First-principles data

rhombohedral VTa2NbC4 (R-3m, No. 166) | PET-MAD-S 1.6 (machine-learned potential) | ΔE_f: -0.69 eV/atom
tetragonal Zr2PdAu3 (P4mm, No. 99), neutral Zr_{Au} defect (next to 5 Au and 5 Zr), 24-atom simulation cell | DFT (PBEsol) | electronic density of states near the Fermi level (within about 0.4 eV): 0.663 states/eV per atom
CaV2O6 (C2/c) | DFT (PBEsol) (remark: doubtful) | hole effective mass m_h* harmonically averaged over directions: 2.934 mₑ
tetragonal Sc3Pd2Cu (P4/mmm, No. 123) | DFT (PBEsol) (remark: without LO-TO splitting) | highest-frequency Γ mode without LO–TO splitting: 260 cm^-1
tetragonal Hf4Ni3P8 (P-4m2, No. 115) | DFT (PBEsol) | electronic density of states near the Fermi level (within about 0.4 eV): 0.398 states/eV per atom
orthorhombic LuSBr (Pmmn, No. 59), I_{S} defect, site fraction 1/8 | MVS | calculated largest gap near E_F: 3.265 eV | calculated energy separation between the highest filled and lowest empty states: 0.000 eV
monoclinic Fe5Ga (C2/m, No. 12) | DFT (PBEsol) | polycrystalline longitudinal sound velocity: 6.041 km/s | isotropic aggregate V_S: 3.204 km/s | θ_D from the mean sound velocity: 474.5 K
cubic Ba3CaO4 (Pm-3m, No. 221) | SCAN+rVV10 | hole effective mass m_h* harmonically averaged over directions: 0.899 mₑ